Computed values

Q: What does HSE06 at r2SCAN's lattice give for B on Be's site next to B on Be's site in wurtzite BeO [P63mc] (charge 0, C1 symmetry)?
A: The d_min(B–O) at the defect is 1.405 Å and the mean B–O distance over 2 neighbors of the defect B with the longer nearest-O distance is 1.505 Å.